First-principles data

HSE06 on r2SCAN geometries gives an O atom (bonded to 1 In, 1 Ga and 2 Zn; 2.31 Å from the defect) at an O vacancy (charge 0; the missing O was bonded to 1 In and 2 Ga; nearest metals Ga at 1.4 Å, Ga at 1.5 Å, In at 2.3 Å, In at 3.3 Å and In at 3.7 Å) in a-InGaZnO4 (cooling rate 270 K/ps) (remark: such values missed their lab check; a learned potential made the glass; includes a lasting rearrangement of the glass) a quadrupole coupling C_Q of ¹⁷O of -0.88 MHz.

r2SCAN meta-GGA gives an O atom (bonded to 3 In at 2.03 to 2.08 Å) in amorphous In-Ga-Zn oxide (In:Ga:Zn = 3:1:2) (defect-free, quenched sample 3) (remark: such values missed their lab check; a learned potential made the glass) a quadrupole coupling C_Q of ¹⁷O of 4.84 MHz and a field-gradient asymmetry η of 0.41.